Calculated properties

At the r2SCAN level, ScHfCo$_4$ (space group F$\bar{4}$3m, No. 216) shows a density of states within about 0.4 eV of the Fermi level of 1.227 states/eV per atom.

At the HSE06 level, Cd$_2$Hg$_2$ZnSe$_3$S$_2$ (space group Cm, No. 8) shows a mean distance from S to its 4 nearest neighbours of 2.526 Å and a mean distance from Se to its 4 nearest neighbours of 2.626 Å.

According to MS0, a neutral gallium monovacancy (next to 1 Ga and 3 P) in Ga$_3$P$_2$As (space group C2/m, No. 12) (36-atom simulation cell) (remark: doubtful: the moment doesn't fit the electron count, so bands are partly filled on this k-mesh) has a net spin moment of the cell of 0.510 μB and a largest spin moment on one atom of 0.064 μB.

According to WC, a neutral selenium monovacancy (site 1 of 3) in Cd$_3$ZnSe$_3$Te (space group Pm, No. 6) (32-atom simulation cell) has a calculated widest gap near the Fermi level of 1.344 eV and a calculated gap between filled and empty levels of 1.344 eV.

According to LDA, an Y$_2$Pd$_2$Cu$_3$(100) slab (space group C2/m, No. 12) (4.4 Å slab) has a density of states within about 0.2 eV of the Fermi level of 0.451 states/eV per atom.

According to optB86b-vdW, In$_4$Ga$_3$Sb$_7$ (space group R3, No. 146) has a calculated gap between filled and empty levels of 0.000 eV.

According to r2SCAN+rVV10, Mo$_4$SeS$_2$Te$_5$ (space group Cm, No. 8) has a density of 6.953 g/cm³, a mean distance to the nearest neighbour of 2.551 Å, a lattice constant b of 3.419 Å, a lattice constant c of 5.910 Å, a β of the conventional cell of 100.9 ° and a mean distance from S to its 3 nearest neighbours of 2.424 Å.

At the r2SCAN+SOC level, a neutral tantalum monovacancy in TaTi$_3$C$_4$ (space group Cmmm, No. 65) (48-atom simulation cell) shows a density of states within about 0.4 eV of the Fermi level of 0.210 states/eV per atom.

At the r2SCAN+rVV10 level, a substitutional bismuth impurity at the selenium site (site 2 of 5) in Pt$_5$SSe$_5$Te$_4$ (space group P3m1, No. 156) (1 in every 15 substituted) shows a substitution energy of -0.01 eV.

According to HSE06, a substitutional iron impurity at the silicon site (site 1 of 2) in B$_3$Si (space group Imma, No. 74) (1 in every 8 substituted) has a substitution energy of 2.30 eV.

At the MACE-MPA-0 (machine-learned potential) level, neutral germanium on the tin site in Sn$_2$Si$_4$C$_5$Ge (space group P2, No. 3) (24-atom supercell, referenced to the pure elements) shows a defect formation energy of -0.60 eV.

According to HSE06, Ga$_3$AlNAs$_3$ (space group Pm, No. 6) has a calculated gap between filled and empty levels of 0.087 eV.

At the PBEsol level, CdSn$_4$Te$_5$ (space group I4/m, No. 87) shows a volume of 30.2 Å³ per atom.

At the SevenNet-l3i5 (machine-learned potential) level, a CoCu$_6$Al(11$\bar{2}$0) slab (space group R$\bar{3}$m, No. 166) (10.1 Å slab) shows a surface energy of 1.55 J/m².

According to PET-OMAD-S (machine-learned potential), Pd$_3$Au$_5$ (space group Cmmm, No. 65) has an energy of formation of -0.09 eV per atom.

At the PBEsol level, NaAgZnSnS4 (space group I-4) (remark: doubtful) shows a static permittivity of 9.1.

At the r2SCAN level, a substitutional niobium impurity at the zirconium site in Hf$_2$Zr$_2$Al$_3$ (space group P6/mmm, No. 191) (1 in every 12 substituted) shows a lattice constant a of 5.367 Å, a lattice constant c of 5.410 Å, a mean distance from the doped site to its 15 nearest neighbours of 3.185 Å and a change in volume per atom of -0.611 %.

At the r2SCAN+rVV10 level, a ZrCoGe(010) slab (space group Pnma, No. 62) (3.9 Å slab) shows a surface energy of 2.37 J/m².

According to r2SCAN, ScNiSi (space group Imma) has a lattice constant a of 4.954 Å, a lattice constant b of 4.974 Å, a lattice constant c of 6.800 Å, a density of 5.221 g/cm³, a mean distance to the nearest neighbour of 2.568 Å and a mean distance from Si to its 6 nearest neighbours of 2.458 Å.

At the PET-OMAD-S (machine-learned potential) level, Nb2Ti3C5 (space group C2/m) shows an energy of formation of -0.85 eV per atom.

At the OFR2 level, a Sc$_2$GeTe$_4$(001) slab (space group P$\bar{1}$, No. 2) (19.2 Å slab) (remark: doubtful: it includes the strain energy of another functional's geometry) shows a surface energy of 0.89 J/m².

According to PBEsol, Au7CuIn2Sb2 (space group Fmmm) has a lattice constant a of 5.531 Å, a lattice constant b of 5.596 Å and a lattice constant c of 33.22 Å.

At the PET-OMat-S (machine-learned potential) level, neutral copper on the silicon site in Cu$_2$SiTe$_3$ (space group Cm, No. 8) (30-atom supercell, referenced to the pure elements) shows a defect formation energy of -0.03 eV.

According to r2SCAN, Hf$_3$Ru$_2$Ir (space group P4/mmm, No. 123) has a calculated band gap of 0.00 eV.